DFT results

r²SCAN+rVV10 run on AlN(0001) with 75% of the surface Al atoms terminated by NH2 and 25% by NH3, after adsorption of 6.0 HF/nm², 1.00 nm² surface cell (remark: from a provisional projection; the polar slab has an unscreened field) finished: mean F-Al ICOHP (added F bonded to 1 Al) = -7.14 eV, mean F-Al bond order ICOBI (added F bonded to 1 Al) = 0.54